Simulation summary

the reaction CH3C(CH2)CH3* + O* → CH3C(CH2)CH2* + OH* on Mo(111) | harmonic transition-state theory on RPBE//rev-vdW-DF2 | log10 of the forward rate constant in s⁻¹ (200 °C, per site at unit coverages): 7.1 | log10 of the forward rate constant in s⁻¹ (300 °C, per site at unit coverages): 8.1 | log10 of the forward rate constant in s⁻¹ (400 °C, per site at unit coverages): 8.7 | log10 of the backward rate constant in s⁻¹ (300 °C, per site at unit coverages): 7.6
dissociation of adsorbed cyclo[CH(O)CH2CH2CHCHCH] into cyclo[CH(O)CH2CHCHCHCH]* and H* on Rh(111) | harmonic transition-state theory on r2SCAN+rVV10//rev-vdW-DF2 (remark: the same calculation in rev-vdW-DF2 missed its lab check on barriers; the slab's lower magnetic state isn't used) | log10 of the forward rate constant in s⁻¹ (200 °C): 9.2 | log10 of the forward rate constant in s⁻¹ (300 °C): 9.8 | log10 of the forward rate constant in s⁻¹ (400 °C): 10.3 | log10 of the backward rate constant in s⁻¹ (300 °C, per site at unit coverages): 6.9
reaction Al(CH3)3* + IrF6* → Al(CH3)3F* + IrF5* on the Al/Ir-terminated IrAl(110) surface | harmonic transition-state theory on r2SCAN+rVV10//rev-vdW-DF2 (remark: the same calculation in rev-vdW-DF2 missed its lab check on barriers; a bond is so stretched that an adsorbate may be little more than its pieces; the surface itself rearranges; the barrier may be far too high, as the path may not begin at the reactant's lowest pose; only an estimate, as no saddle converged) | log10 of the forward rate constant in s⁻¹ (200 °C, per site at unit coverages): 7.2 | log10 of the forward rate constant in s⁻¹ (300 °C, per site at unit coverages): 7.9 | log10 of the forward rate constant in s⁻¹ (400 °C, per site at unit coverages): 8.4
the reaction CH2CHC(O)CHC* + O* → CHCHC(O)CHC* + OH* on Ru(0001) | harmonic transition-state theory on rev-vdW-DF2 (remark: this method missed its lab check on barriers) | log10 of the forward rate constant in s⁻¹ (200 °C, per site at unit coverages): -3.4 | log10 of the forward rate constant in s⁻¹ (300 °C, per site at unit coverages): -0.5 | log10 of the forward rate constant in s⁻¹ (400 °C, per site at unit coverages): 1.5 | log10 of the backward rate constant in s⁻¹ (300 °C, per site at unit coverages): 3.2
the reaction SiF2* → SiF* + F* on Si-terminated C54-TiSi2(111) precovered with 17.6 Si per nm², 1.36 nm² cell | harmonic transition-state theory on RPBE//rev-vdW-DF2 (remark: the surface itself rearranges; the layer rearranges into a lower form than its reference; the layer has a lower arrangement that the search missed; the barrier may be far too high, as the path may not begin at the reactant's lowest pose; the search may have missed a lower arrangement of the layer) | log10 of the forward rate constant in s⁻¹ (200 °C): -5.9 | log10 of the forward rate constant in s⁻¹ (300 °C): -2.6 | log10 of the forward rate constant in s⁻¹ (400 °C): -0.4 | log10 of the backward rate constant in s⁻¹ (300 °C, per site at unit coverages): 1.1
step in which adsorbed N(CH3)3 and adsorbed O react to give adsorbed CH3N(CH2)CH3 and adsorbed OH on W(110) | harmonic transition-state theory on rev-vdW-DF2 (remark: this method missed its lab check on barriers) | log10 of the forward rate constant in s⁻¹ (200 °C, per site at unit coverages): -1.2 | log10 of the forward rate constant in s⁻¹ (300 °C, per site at unit coverages): 1.2 | log10 of the forward rate constant in s⁻¹ (400 °C, per site at unit coverages): 2.8 | log10 of the backward rate constant in s⁻¹ (300 °C, per site at unit coverages): 4.8
the reaction CH3C(O)2CHC(CH3)O* → acac* + O* on Ni(111), acac: acetylacetonate | harmonic transition-state theory on optB88-vdW//rev-vdW-DF2 (remark: the same calculation in rev-vdW-DF2 missed its lab check on barriers) | log10 of the forward rate constant in s⁻¹ (200 °C): 12.4 | log10 of the forward rate constant in s⁻¹ (300 °C): 12.5 | log10 of the forward rate constant in s⁻¹ (400 °C): 12.6 | log10 of the backward rate constant in s⁻¹ (300 °C, per site at unit coverages): 3.2
reaction Ni(Me-amd)* → Ni* + Me-amd* on Al/Ni-terminated NiAl(110) precovered with 12.8 Al per nm², 0.94 nm² cell, Me-amd: N,N'-dimethylacetamidinate | harmonic transition-state theory on optB88-vdW//rev-vdW-DF2 (remark: the same calculation in rev-vdW-DF2 missed its lab check on clean surfaces' barriers; the surface itself rearranges) | log10 of the forward rate constant in s⁻¹ (200 °C): 11.3 | log10 of the forward rate constant in s⁻¹ (300 °C): 11.7 | log10 of the forward rate constant in s⁻¹ (400 °C): 12.0 | log10 of the backward rate constant in s⁻¹ (300 °C, per site at unit coverages): 9.7
HCO(ads) → CH(ads) + O(ads) on Si-terminated Mo3Si(110) | harmonic transition-state theory on r2SCAN+rVV10//rev-vdW-DF2 (remark: the same calculation in rev-vdW-DF2 missed its lab check on barriers) | log10 of the forward rate constant in s⁻¹ (200 °C): 9.6 | log10 of the forward rate constant in s⁻¹ (300 °C): 10.2 | log10 of the forward rate constant in s⁻¹ (400 °C): 10.6 | log10 of the backward rate constant in s⁻¹ (300 °C, per site at unit coverages): 1.7
reaction H2O* + I* → HI* + OH* on the Co/Si-terminated CoSi(100) surface | harmonic transition-state theory on rev-vdW-DF2 (remark: this method missed its lab check on barriers) | log10 of the forward rate constant in s⁻¹ (200 °C, per site at unit coverages): 6.4 | log10 of the forward rate constant in s⁻¹ (300 °C, per site at unit coverages): 7.5 | log10 of the forward rate constant in s⁻¹ (400 °C, per site at unit coverages): 8.2 | log10 of the backward rate constant in s⁻¹ (300 °C, per site at unit coverages): 12.3
cyclo[CCHCHCHCH]* -> cyclo[CCCHCHCH]* + H* on Si-terminated TaSi2(10-12) | harmonic transition-state theory on RPBE//rev-vdW-DF2 | log10 of the forward rate constant in s⁻¹ (200 °C): 3.0 | log10 of the forward rate constant in s⁻¹ (300 °C): 4.8 | log10 of the forward rate constant in s⁻¹ (400 °C): 6.1
AlClF2(ads) → AlF2(ads) + Cl(ads) on Al-terminated RuAl(100) | harmonic transition-state theory on optB88-vdW//rev-vdW-DF2 (remark: the same calculation in rev-vdW-DF2 missed its lab check on barriers) | log10 of the forward rate constant in s⁻¹ (200 °C): 4.4 | log10 of the forward rate constant in s⁻¹ (300 °C): 5.9 | log10 of the forward rate constant in s⁻¹ (400 °C): 7.0 | log10 of the backward rate constant in s⁻¹ (300 °C, per site at unit coverages): 9.4 | log10 of the reaction probability per collision from the gas (300 °C): 0.0
formation of SiI* and iPr-amd* from SiIN(C(CH3)(NCH(CH3)2))(CH(CH3)2)* on the NiSi(111) surface terminated by Ni and Si atoms, iPr-amd: N,N'-diisopropylacetamidinate | harmonic transition-state theory on RPBE//rev-vdW-DF2 (remark: the surface itself rearranges; the saddle has no imaginary mode on a rigid slab; the saddle is mainly another motion than the bond's breaking) | log10 of the forward rate constant in s⁻¹ (200 °C): 12.6 | log10 of the forward rate constant in s⁻¹ (300 °C): 12.6 | log10 of the forward rate constant in s⁻¹ (400 °C): 12.7
the reaction Al(N(CH3)2)2Cl* → Al(N(CH3)2)2* + Cl* on Al-terminated γ-TiAl(110) | harmonic transition-state theory on RPBE//rev-vdW-DF2 | log10 of the forward rate constant in s⁻¹ (200 °C): 9.0 | log10 of the forward rate constant in s⁻¹ (300 °C): 9.7 | log10 of the forward rate constant in s⁻¹ (400 °C): 10.2 | log10 of the backward rate constant in s⁻¹ (300 °C, per site at unit coverages): 10.4 | log10 of the reaction probability per collision from the gas (300 °C): 0.0
reaction Sc(Me-amd)2* → Sc(CH3NC(CH3)NCH2)(Me-amd)* + H* on Al/Sc-terminated Al3Sc(111), Me-amd: N,N'-dimethylacetamidinate | harmonic transition-state theory on rev-vdW-DF2 (remark: this method missed its lab check on barriers) | log10 of the forward rate constant in s⁻¹ (200 °C): 5.0 | log10 of the forward rate constant in s⁻¹ (300 °C): 6.4 | log10 of the forward rate constant in s⁻¹ (400 °C): 7.4 | log10 of the backward rate constant in s⁻¹ (300 °C, per site at unit coverages): 5.7
BHF* → BF* + H* on Ir(211) | harmonic transition-state theory on r2SCAN+rVV10//rev-vdW-DF2 (remark: the same calculation in rev-vdW-DF2 missed its lab check on barriers; the saddle is mainly another motion than the bond's breaking) | log10 of the forward rate constant in s⁻¹ (200 °C): 12.4 | log10 of the forward rate constant in s⁻¹ (300 °C): 12.5 | log10 of the forward rate constant in s⁻¹ (400 °C): 12.5 | log10 of the backward rate constant in s⁻¹ (300 °C, per site at unit coverages): -3.3
Mo((CH3)3CN)(NH)* → Mo(NH)* + (CH3)3CN* on the Mo/N-terminated β-Mo2N(001) surface | harmonic transition-state theory on optB88-vdW//rev-vdW-DF2 (remark: the same calculation in rev-vdW-DF2 missed its lab check on barriers; the program warned about an electronic state; only an estimate, as no saddle converged) | log10 of the forward rate constant in s⁻¹ (200 °C): -1.8 | log10 of the forward rate constant in s⁻¹ (300 °C): 0.7 | log10 of the forward rate constant in s⁻¹ (400 °C): 2.5 | log10 of the backward rate constant in s⁻¹ (300 °C, per site at unit coverages): 10.2
CH2CHNH2(ads) → CHCHNH2(ads) + H(ads) on Si-terminated NiSi2(111) | harmonic transition-state theory on r2SCAN+rVV10//rev-vdW-DF2 (remark: the same calculation in rev-vdW-DF2 missed its lab check on barriers) | log10 of the forward rate constant in s⁻¹ (200 °C): 2.6 | log10 of the forward rate constant in s⁻¹ (300 °C): 4.7 | log10 of the forward rate constant in s⁻¹ (400 °C): 6.3 | log10 of the backward rate constant in s⁻¹ (300 °C, per site at unit coverages): 2.0 | log10 of the reaction probability per collision from the gas (300 °C): -3.7
the reaction Cu(hfac)2* → Cu(CF3C(O)CC(CF3)O)(hfac)* + H* on Al-terminated θ-CuAl2(001) precovered with 0.5 hfac per nm², 1.83 nm² cell, hfac: hexafluoroacetylacetonate | harmonic transition-state theory on r2SCAN+rVV10//rev-vdW-DF2 (remark: the same calculation in rev-vdW-DF2 missed its lab check on clean surfaces' barriers; an adsorbed state may be short-lived; it may split as it lands; the surface itself rearranges; may be too fast, as any rise to the separated fragments isn't counted) | log10 of the forward rate constant in s⁻¹ (200 °C): -14.5 | log10 of the forward rate constant in s⁻¹ (300 °C): -9.6 | log10 of the forward rate constant in s⁻¹ (400 °C): -6.1
SiCl3F(ads) → SiCl2F(ads) + Cl(ads) on tetragonal MoSi2(110) (Mo/Si termination) | harmonic transition-state theory on r2SCAN+rVV10//rev-vdW-DF2 (remark: the same calculation in rev-vdW-DF2 missed its lab check on barriers; the saddle has no imaginary mode on a rigid slab; the barrier may be too low, as DFT didn't follow the whole path) | log10 of the forward rate constant in s⁻¹ (200 °C): 7.5 | log10 of the forward rate constant in s⁻¹ (300 °C): 8.4 | log10 of the forward rate constant in s⁻¹ (400 °C): 9.0 | log10 of the backward rate constant in s⁻¹ (300 °C, per site at unit coverages): 5.2 | log10 of the reaction probability per collision from the gas (300 °C): 0.0
CH2CH(ads) → CH2C(ads) + H(ads) on Al-terminated Al3Ti(110) | harmonic transition-state theory on optB88-vdW//rev-vdW-DF2 (remark: the same calculation in rev-vdW-DF2 missed its lab check on barriers) | log10 of the forward rate constant in s⁻¹ (200 °C): 9.9 | log10 of the forward rate constant in s⁻¹ (300 °C): 10.5 | log10 of the forward rate constant in s⁻¹ (400 °C): 11.0 | log10 of the backward rate constant in s⁻¹ (300 °C, per site at unit coverages): 9.5
the reaction WOF* → WF* + O* on Si-terminated tetragonal WSi2(112) | harmonic transition-state theory on optB88-vdW//rev-vdW-DF2 (remark: the same calculation in rev-vdW-DF2 missed its lab check on barriers) | log10 of the forward rate constant in s⁻¹ (200 °C): 0.3 | log10 of the forward rate constant in s⁻¹ (300 °C): 2.5 | log10 of the forward rate constant in s⁻¹ (400 °C): 4.1
elementary step NO* → N* + O* on the Ni-terminated (100) surface of δ-phase Ni2Si in the b < a < c axis setting | harmonic transition-state theory on rev-vdW-DF2 (remark: this method missed its lab check on barriers) | log10 of the forward rate constant in s⁻¹ (200 °C): 1.5 | log10 of the forward rate constant in s⁻¹ (300 °C): 3.3 | log10 of the forward rate constant in s⁻¹ (400 °C): 4.6 | log10 of the backward rate constant in s⁻¹ (300 °C, per site at unit coverages): -7.9
breakup of surface-bound TiHN into an adsorbed TiN fragment and one hydrogen adatom on the nitrogen/titanium-terminated (100) face of TiN | harmonic transition-state theory on optB88-vdW//rev-vdW-DF2 (remark: the same calculation in rev-vdW-DF2 missed its lab check on barriers) | log10 of the forward rate constant in s⁻¹ (200 °C): -0.8 | log10 of the forward rate constant in s⁻¹ (300 °C): 1.7 | log10 of the forward rate constant in s⁻¹ (400 °C): 3.4 | log10 of the backward rate constant in s⁻¹ (300 °C, per site at unit coverages): 9.8